Simulation summary

Crystal & Space group & Case & Method & Remark & Result \\
\hline
BaAgBi & P6$_3$/mmc, #194 & - & r²SCAN+rVV10 & - & N(E$_F$) including spin-orbit coupling 0.011 per eV per atom \\
La2CoAu & R-3m & 197Au Mössbauer spectrum & DFT (r2SCAN) & - & quadrupole splitting ΔE$_Q$ of Au -0.03 mm/s \\
La$_3$FeGa$_5$ & P$\bar{6}$2m, #189 & - & r²SCAN with spin–orbit coupling & - & La orbital moment for magnetization along the c axis -0.004 μB; Fe orbital moment for magnetization along the c axis 0.064 μB; m$_{orb}$(La) for M ∥ b -0.002 μB; m$_{orb}$(Fe) for M ∥ b 0.059 μB \\
CsMgAuS$_2$ & Cmme, #67 & - & r²SCAN+rVV10 & - & EFG V$_{zz}$ (Au) -52.4 ×10²¹ V/m²; EFG asymmetry (Au) 0.52; magnitude of the Au quadrupole coupling constant 693 MHz; highest pure quadrupole resonance frequency of gold 362 MHz \\
LiMoCl$_6$ & P1, #1 & - & r²SCAN+U+rVV10 & - & mean atomic volume 23.1 Å3/atom \\
Au$_6$Zn$_{12}$Sn & R$\bar{3}$m, #166 & - & DFT (r2SCAN) & - & EFG V$_{zz}$ (Au) 7.16 ×10²¹ V/m²; EFG asymmetry (Au) 0.39; magnitude of the Au quadrupole coupling constant 94.7 MHz; highest pure quadrupole resonance frequency of gold 48.5 MHz \\
Fe$_2$IrSi & F$\bar{4}$3m, #216 & - & DFT (r2SCAN) & - & A^U 3.2 \\
Bi$_2$Sn$_4$Se$_7$ & C2/m, #12 & - & HSE06 with spin–orbit coupling & - & 300 K undoped thermopower along the axis of second-highest σ -55 uV/K \\
As$_2$TeSe$_2$ & C2/m, #12 & missing Se atom, site 4i at 0.14 0 0.97 & hybrid DFT (HSE06) & further charges may be stable & (0/+2) CTL above the VBM 0.57 eV; (0/+2) CTL below the CBM 0.43 eV \\
MoFe$_2$Ni & P4/mmm, #123 & - & r²SCAN with spin–orbit coupling & - & MAE per unit volume 1.89 MJ/m³; MAE 0.28 meV per magnetic atom; μ₀H_K 9.0 T; hardness parameter κ 2.93; upper bound on (BH)_max 55 kJ/m³ \\
LuCo3 & R-3m & - & DFT (r2SCAN) & - & net spin moment 1.06 μB/atom \\
Ag2MnInS4 & I-4 & - & r²SCAN with spin–orbit coupling & - & MAE per unit volume -0.14 MJ/m³; MAE -0.16 meV per magnetic atom \\